- reaction Ir(CH₂CHCH₂)(CO)₃* + O* → Ir(CO)₃* + CH₂CH(CH₂)O* on the Ir(211) surface: harmonic transition-state theory on rev-vdW-DF2 (remark: this method missed its lab check on barriers; the barrier may be far too high, as the path may not begin at the reactant's lowest pose; only an estimate, as no saddle converged; further bonds break past the saddle) log10 k_fwd (s⁻¹ per site, unit coverages) at 200 °C -2.0, log10 k_fwd (s⁻¹ per site, unit coverages) at 300 °C 0.8, log10 k_fwd (s⁻¹ per site, unit coverages) at 400 °C 2.7, log10 of the reverse reaction rate per site in s⁻¹ at unit coverages and 300 °C -8.0